DFT results

| crystal | symmetry | functional | remark | E_form [eV/atom] |
|---|---|---|---|---|
| VPbAsO6 | P312 | RPA@r2SCAN | - | -1.77 |
| Pd3Sr2 | Immm | PET-OMat-S (machine-learned potential) | - | -0.61 |
| Sc2Sr2O5 | C2/m | PBEsol | - | -3.22 |
| GaAt3 | C2/m | LDA | - | -0.42 |
| Ba2N2F | C2/c | HSE06 | - | -1.51 |
| Al2Ga2BN5 | Imm2 | r²SCAN | - | -0.96 |
| AlPdMo3Ti3 | R3 | r²SCAN | - | -0.27 |
| Ta3ZrB4 | Pmm2 | r²SCAN | - | -0.84 |
| In2Cu3 | P-3m1 | MS1 | doubtful: it includes the strain energy of another functional's geometry | -0.01 |
| Ni3AlBa2Ge4 | C222 | PET-OMat-S (machine-learned potential) | - | -0.42 |
| Pt3Pd3Nb2 | C222 | r2SCAN+rVV10 | doubtful: it includes the strain energy of another functional's geometry | -0.60 |
| YZrSb | P4/nmm | r2SCAN+SOC | - | -0.97 |
| MgCuP | F-43m | PET-OMAD-S (machine-learned potential) | - | -0.37 |
| GaZn3Mg4 | P4/mmm | SevenNet-l3i5 (machine-learned potential) | - | -0.09 |
| InCo2PdSb | P3m1 | PBEsol | - | -0.09 |
| InAlRaBr6 | R3 | SOGGA | doubtful: it includes the strain energy of another functional's geometry | -1.35 |
| Ga5MoSc2 | I4mm | AM05 | doubtful: it includes the strain energy of another functional's geometry | -0.44 |
| Hg2CdZn3Se4Te2 | Cm | PBEsol | - | -0.39 |
| ScY2CdC | P4/mmm | r²SCAN | - | -0.53 |
| ZrYC2 | P4/mmm | MACE-MPA-0 (machine-learned potential) | - | -0.41 |
| MnHgSeTe | P3m1 | PBEsol | not the ground state | -0.09 |
| MnGe4SSe4 | R3m | HSE06 | not the ground state | -0.33 |
| Al2Ag2La | I4/mmm | HSE06 | - | -0.39 |
| ordered SnS0.6Se0.4 | Immm | PBEsol | - | -0.46 |